Q: What does HSE06 on r²SCAN+rVV10 geometries give for halite-type GaN with indium replacing 50% of the host cations (stress-free, one quasi-random Ga24In24N48 cell) (remark: not checked against measurements)?
A: The valence band offset relative to the wurtzite phase (anion-aligned) is 0.25 eV and the LUMO level relative to the wurtzite phase's LUMO, aligned at the anions is 0.22 eV.

Q: What does HSE06 on r²SCAN+rVV10 geometries give for Zn+Hf co-substituted rocksalt AlN (cation-site fractions: 16.7% Zn, 16.7% Hf) (stress-free, one quasi-random Al32Zn8Hf8N48 cell) (remark: not checked against measurements)?
A: The valence band offset relative to the wurtzite phase (anion-aligned) is 0.15 eV and the LUMO level relative to the wurtzite phase's LUMO, aligned at the anions is -0.24 eV.

Q: What does HSE06 on r²SCAN+rVV10 geometries give for Be+Hf co-substituted rocksalt AlN (cation-site fractions: 4.17% Be, 4.17% Hf) (stress-free, one quasi-random Al44Be2Hf2N48 cell) (remark: not checked against measurements)?
A: The valence band offset relative to the wurtzite phase (anion-aligned) is 0.80 eV and the LUMO level relative to the wurtzite phase's LUMO, aligned at the anions is -0.16 eV.

Q: What does HSE06 on r²SCAN+rVV10 geometries give for zinc blende GaN with Zn on 8.33% of the cation sites and Ti on 8.33% of the cation sites (stress-free, one quasi-random Ga40Zn4Ti4N48 cell) (remark: not checked against measurements)?
A: The valence band offset relative to the wurtzite phase (anion-aligned) is 0.12 eV and the LUMO level relative to the wurtzite phase's LUMO, aligned at the anions is 0.13 eV.